Task: estimate the optB88-vdW//rev-vdW-DF2 result for SiHCl3(a) → SiHCl2(a) + Cl(a) on Si-terminated C54-TiSi2(111) with 8.8 atoms/nm² of predeposited Si (1.36 nm² of surface per periodic cell) (remark: the same calculation in rev-vdW-DF2 missed its lab check on clean surfaces' barriers).
Answer: reaction barrier measured from the adsorbed reactant 0.92 eV, reverse barrier referenced to the products adsorbed separately 1.35 eV and apparent activation energy relative to the gas-phase reactant 0.43 eV

Q: What does RPBE on rescaled r2SCAN geometries give for O bound to the Co vacancy in cobalt disilicide (CoSi2) [Fm-3m, no. 225] (O at a site neighboring 2 Si) (remark: not checked against measurements)?
A: The binding energy E_b between the vacancy and the O interstitial (zero-point vibrations omitted, positive if binding is favourable) is 1.15 eV and the O–vacancy binding energy (relative to interstitial O, positive for attraction, with r2SCAN ZPE correction) is 1.15 eV.

Q: What does RPBE ΔSCF on r2SCAN+rVV10 geometries give for a C atom (in C8H22N2Si; bonded to 3 C and N; C-C 1.52 to 1.53 Å, C-N 1.54 Å) of reacted SiH2(NHtBu)2 (turned into C8H23N2Si (with H from the slab, on Ru)) on Ru(0001) fully covered with fcc-site H (areal coverage of 0.63 per square nanometer) (remark: its lab check passed, but had no case like this; other products may be lower; the hole is probably overscreened in this small cell; a charge-transfer final state, so the main line may lie higher)?
A: The C 1s core-level binding energy relative to E_F (calibrated against one experimental peak) is 287.23 eV.

Q: What does rev-vdW-DF2 give for the reaction Ta(N(CH3)2)4(NH3)* → Ta(N(CH3)2)4(NH2)* + H* on N-terminated ε-TaN(10-11) (remark: this method missed its lab check)?
A: The reaction barrier measured from the adsorbed reactant is 0.49 eV.

Task: estimate the r2SCAN result for Hf on Al's site in InAl3As4 [P-43m] (an ordered alloy).
Answer: number of unpaired electrons in the +1 charge state 0.0 and number of unpaired electrons in the 0 charge state 1

Q: What does one-shot HSE06 on r2SCAN+rVV10 orbitals and geometries give for a free-standing rutile (P42/mnm) GeO2(101) slab with 6 cation layers (2×1 (46 Å²), 1×[O ⟶ 2 F] on each face) (remark: this method missed its lab check; the k-mesh can miss a band edge)?
A: The bulk-referenced ionization potential (average of the two surfaces) is 10.17 eV.

Q: What does transition-state theory with Eckart tunneling on PBE0-D3(BJ)//ωB97X-D3(BJ) give for the gas-phase abstraction Rh(EtCp)(cod) + OH → Rh(cyclo[C(CH2CH2)CHCHCHCH])(cod) + H2O (cod: 1,5-cyclooctadiene) (remark: not checked against measurements)?
A: The log10 rate constant (cm3 molecule-1 s-1, 100 °C, high-P limit) is -11.0, the log10 rate constant (cm3 molecule-1 s-1, 200 °C, high-P limit) is -11.3, the log10 rate constant (cm3 molecule-1 s-1, 300 °C, high-P limit) is -11.4 and the log10 rate constant (cm3 molecule-1 s-1, 400 °C, high-P limit) is -11.5.

Q: What does r2SCAN ΔSCF on r2SCAN+rVV10 geometries give for an N atom (bonded to 2 C and Si) of intact adsorbed SiMe2(NMe2)2 on bare (111) face of Cu2O (areal coverage of 0.81 per square nanometer) (remark: its lab check passed, but had no case like this; another termination may be more stable; the surface is metastable, as it has a lower form)?
A: The N 1s binding energy (referenced to the vacuum level of the adsorbate-free surface, calibrated to one measured line) is 404.00 eV.

Task: estimate the HISS result for Mn at the B position in c-boron nitride (μ_tot(q = +1) = 3 μB, μ_tot(q = 0) = 4 μB, q = +1 in a metastable atomic configuration) (remark: such barriers missed their lab check, and real ones can be far lower).
Answer: activation barrier for capture of a hole at charge 0, Marcus model 0.48 eV

Q: What does HSE06 ΔSCF on r2SCAN+rVV10 geometries give for a surface Hf atom (bonded to 6 O, and to F of the adsorbate; 1.1 Å below the adsorbate-free surface's top heavy atom) beside reacted hexafluorobutadiene (turned into C4HF6 (with H from the slab, on Hf and O)) on hydroxylated monoclinic HfO2(001), with 7.6 bridging OH per nm² (coverage 0.95 per nm²) (remark: its lab check passed, but had no case like this; its calibration, in a metal, may not carry over; other products may be lower; less sure for a transition metal in a compound)?
A: The Hf 4f7/2 binding energy (referenced to the vacuum level of the adsorbate-free surface, calibrated to one measured line) is 21.21 eV.

Q: What does G₀W₀@r2SCAN + r2SCAN relaxation energies give for the Pd interstitial in Al7BN8 [Cm, no. 8] (ordered alloy) (remark: a lower state may be missing; less sure for a partly filled d or f shell; the host's gap may be too narrow; not converged with the cell's size; not checked against measurements)?
A: The transition level ε(2+/+) measured from the VBM is 1.02 eV and the transition level ε(+/0) measured from the VBM is 1.77 eV.

Task: estimate the PBEsol on HSE06 geometries result for a pair made of In at the Ga position and Ca at the Ga position in β-gallium(III) oxide (charge 0, spin 1/2, on the Ga site with 6 O at a mean 2.00 Å and the Ga site with 6 O at a mean 2.00 Å, about C1 symmetry, nucleus: Ga with 4 O at 1.81 to 1.90 Å, 1.9 Å from the atom with the most spin) (remark: the isotropic part lacks core polarization).
Answer: ⁶⁹Ga isotropic hyperfine coupling -54.8 MHz and anisotropic part (A∥ − a_iso)/2 of the ⁶⁹Ga hyperfine interaction 1.67 MHz

Q: What does ωB97M-V/SMD//B3LYP-D4 give for Sc-N bond breaking by HF(aq) plus H3O⁺(aq) in ScN modeled as a Sc(OH)2(H2O)-NHSc(OH)2(H2O) cluster (microsolvated by 3 additional H2O, c(preassociated etchant) = 1 mol/L, entering ligand first adds to the metal center) (remark: this method missed its lab check; the change with temperature is unreliable; the metal has fewer neighbors than in many solids, so may react far more easily than its film; the metal may hold too few waters; ωB97M-V's barriers on metals are below measured ones; forms with a further bridge, which can be much lower, were left out)?
A: The Gibbs free energy barrier at 80 °C (largest rise from the reactants or any preceding minimum) is 55.0 kJ mol⁻¹ and the log10 of the Eyring rate constant per bond (s⁻¹) at 80 °C and 1 M preassociated etchant is 4.7.

Task: estimate the PBEsol + Landauer transport result for the Ni impurity in a Σ3 [1-10](112) symmetric tilt boundary of FCC Rh (substitutional (Rh replaced), solute loading 1.41 atoms per nm²) (remark: the same calculation in r2SCAN missed its lab check on pure metals' clean boundaries; what a magnetic solute adds depends strongly on the functional; the functionals differ on the solute's moment; may not be converged; its magnetic state is unsure).
Answer: specific resistance for spin-up electrons 0.788 fΩ m² and spin-down areal resistance 0.788 fΩ m²

Q: What does HSE06 on r2SCAN+rVV10 geometries give for wurtzite AlN with Mg on 25% of the cation sites and V on 12.5% of the cation sites (stress-free, one quasi-random Al30Mg12V6N48 cell, uniform polarization reversal through the layered hexagonal structure)?
A: The computed energy gap (at the transition state) is 1.62 eV.

Q: What does TASK on r2SCAN geometries give for Si3Ge (space group P-4m2) in which N replaces 0.694% of the Si atoms (2.5×10²⁰ cm⁻³) (ordered alloy, neutral dopants in periodic images, 4 Si neighbours, cell of undoped host at r2SCAN, C_s, no SOC) (remark: not checked against measurements)?
A: The valence-band shift ΔE_v relative to the undoped crystal, aligned at the host cores is -0.009 eV, the Bloch spectral weight of the VB edge is 95 %, the projection of the VBM state onto N is 0.6 %, the exchange splitting of the valence band maximum (minority minus majority spin) is -0.012 eV, the dopant-induced CB edge shift (host-core reference) is 0.008 eV and the spectral weight retained by the conduction band edge is 99 %.

Task: estimate the transition-state theory on RPBE with r2SCAN+rVV10's prefactor result for a Si adatom on Nb(100) (remark: the same calculation in r2SCAN+rVV10 missed its lab check on barriers; the prefactor is assumed, and may be tenfold off).
Answer: rate constant k_ex(25 °C) per path for exchange with a surface atom 3.1e-19 s⁻¹, rate constant k_ex(100 °C) per path for exchange with a surface atom 6.3e-13 s⁻¹, rate constant k_ex(250 °C) per path for exchange with a surface atom 1e-05 s⁻¹ and rate constant k_ex(400 °C) per path for exchange with a surface atom 0.098 s⁻¹

Task: estimate the r2SCAN ΔSCF on r2SCAN+rVV10 geometries result for a P atom (bonded to 3 Cl, and to Al of the surface) of intact adsorbed PCl3 on bare α-Al2O3 (0001) substrate (areal coverage of 0.73 per square nanometer) (remark: not checked against measurements; at best metastable, as a reacted form is lower).
Answer: P 2p3/2 binding-energy shift excluding final-state relaxation, relative to P coordinated to 3 Cl in gaseous PCl3 0.97 eV

Task: estimate the r2SCAN+rVV10 result for a gain peak (mostly the N-C stretch of CH3 bonded to N) in the infrared difference spectrum (after less before, reacting groups only, field normal to the surface, 20 cm-1 line width) of the step NMe2* → NMe* + CH3* (earlier: NMe2 is adsorbed alone) on pristine Mo(110) slab (cell covering 1.1 square nanometres) (remark: such values missed their lab check in r2SCAN+rVV10; the product may have lower forms).
Answer: harm. freq. 1072 cm⁻¹

Task: estimate the HSE06 on r2SCAN geometries result for the 7 In atoms in amorphous InGaZnO_x (In/Ga/Zn molar ratio 1/3/6) (defect-free, melt-quenched sample 8) (remark: such values missed their lab check, which had only other elements; a learned potential made the glass).
Answer: absolute indium-115 quadrupolar coupling C_Q averaged over all indium atoms 231 MHz and site-averaged magnitude of the ¹¹⁵In NMR quadrupolar coupling C_Q (6 sites with 5 O in the first coordination shell) 237 MHz

In the lab, Co (fcc, Fm-3m) shows a work function of 5 eV.
Task: estimate the RPBE on rescaled PBEsol geometries result for the (335) surface plane of cobalt (Co) [Fm-3m, no. 225] (unreconstructed (111) vicinal) (remark: not checked against measurements).
Answer: E_vac − E_F 4.46 eV

Q: What does r2SCAN on HSE06 geometries give for a pair made of Ta at the Zr position and Ga at the Zr position in m-zirconium dioxide (charge +1, spin 1/2, about C1 symmetry, nucleus: Ga with 6 O at 1.91 to 2.15 Å, part of the defect, 2.15 Å from the atom with the most spin) (remark: a lower, rearranged state exists)?
A: The e²qQ/h for ⁶⁹Ga is 20.1 MHz and the atomic spin population (Voronoi partitioning) is -0.008 electrons.

Task: estimate the HSE06 result for Co at the In position in bixbyite indium(III) oxide [Ia-3, no. 206] (indium site having 6 oxygen neighbours, mean distance 2.18 Å, excess of spin-up over spin-down worth 3 μB at charge +1 and 4 μB at charge 0, charge +1 relaxed to a metastable form) (remark: the host also self-traps holes; such energies were too low in their lab check).
Answer: Franck-Condon photoionization energy for hole release from charge +1 1.65 eV

Q: What does r2SCAN give for amorphous In-Ga mixed oxide with a molar In-to-Ga ratio of 3:1 (defect-free) (remark: such values missed their lab check, which had only other elements; a learned potential made the glass)?
A: The average absolute indium-115 quadrupole coupling constant C_Q (mean of 8 quenched samples) is 204 MHz, the ¹¹⁵In NMR quadrupolar coupling C_Q (mean absolute value, minimum over 8 melt-quench models) is 191 MHz, the mean absolute ¹¹⁵In quadrupolar coupling constant C_Q (maximum of 8 quenched samples) is 219 MHz and the 1σ quench-to-quench scatter of the mean absolute C_Q of ¹¹⁵In (8 quenched samples) is 11 MHz.

Task: estimate the r2SCAN molecular dynamics result for a PKA on the Sb sublattice of antimony(III) telluride (Sb2Te3) (tetradymite, 140-atom cell, T = 0 K, lattice relaxed with r2SCAN+rVV10, knock-on atom with 6 Te neighbours, launched along [-1 0.13 0.87 0.07], 18° from pointing straight at a bonded neighbour, 0.9 Å miss distance from the Te atom 2.8 Å ahead, one MD trajectory, recoil energy 32.6 eV).
Answer: elapsed time t at peak PE 178.4 fs, recoil atom displacement at peak potential energy 3.29 Å, minimum Sb–Sb distance reached in the cell 2.35 Å, shortest Sb-Te interatomic distance in the supercell during the trajectory 1.86 Å and minimum Te–Te distance reached in the cell 1.92 Å

Task: estimate the r2SCAN+rVV10 with HSE06 band edges result for Ir at the As position in α-arsenic selenide (4e Wyckoff site, 3 Se neighbours, mean distance 2.43 Å) (remark: a lower state may be missing).
Answer: zero-phonon line for hole capture in charge state -2 1.27 eV

Task: estimate the r2SCAN+rVV10 result for a 3-atom Co nucleus on low-cristobalite SiO2(101) carrying 4.9 Si-H surface species per nm² (most favorable stacked or standing-up configuration) (remark: the heaped form may be barely stable, or a saddle).
Answer: r_min(Co-Co) within the cluster 2.22 Å, shortest distance to a surface H atom 1.65 Å, sum of the Bader charges of the cluster atoms 0.10 e, Hirshfeld-partitioned net spin moment on the supported cluster 7.0 Bohr magnetons and E_adh, frozen free-cluster reference (positive = bound) 0.93 eV

Task: estimate the DD-r2SCAN result for Ge at the Y position in cubic yttria (at the Y site with 6 O neighbors (average distance 2.28 Å), spin moment 1 μB in the 0 charge state and 0 μB in the -1 charge state) (remark: one charge is never the lowest (negative U); the host also self-traps holes; such values missed their lab check).
Answer: classical (Franck-Condon) emission energy for radiative hole capture at charge -1 2.39 eV and Franck-Condon photoionization energy for hole release from charge 0 5.63 eV

Task: estimate the RPBE result for diffusion of the pair of substitutional Zr and a vacancy on Al sites in bulk CsCl-type IrAl (remark: not checked against measurements).
Answer: barrier to migration 3.02 eV

Task: estimate the optB88-vdW on rev-vdW-DF2 geometries result for an ordered monolayer of the thiol C4H10S (R-SH → RS* + ½ H2, R = butyl) on pristine (111) facet of Pd (4.36 molecules/nm², 2 per cell) (remark: this kind of calculation missed its lab check; r2SCAN+rVV10's magnetism here may be an artefact; such changes were mostly too negative; noisy by about 0.05 eV).
Answer: work function shift ΔΦ on coating -1.68 eV

Task: estimate the HSE06+rVV10 on r2SCAN+rVV10 geometries result for one Sr atom on free-standing monolayer 1T-HfSe2 with one Se vacancy in the upper face (where it lands from above, in a periodic sheet of 47 atoms) (remark: the spin state depends on the k-mesh).
Answer: top filled electronic level, measured from the vacuum level on the side where the atom sits -4.18 eV and energy of the lowest unoccupied state referenced to the atom-side vacuum level -3.93 eV

Task: estimate the r2SCAN on HSE06 geometries result for Mn on Ga's site next to interstitial H in wurtzite GaN [P63mc] (charge +1, spin 2, about Cs symmetry, nucleus: N with 4 Ga at 1.98 to 2.02 Å and 1 Mn at 2.43 Å, 2.43 Å from the atom with the most spin) (remark: in a test radical the isotropic part was over 25% off the all-electron value).
Answer: ¹⁴N Fermi contact hyperfine constant 8.01 MHz and axial part b of the ¹⁴N hyperfine interaction (A∥ = a_iso + 2b) 0.97 MHz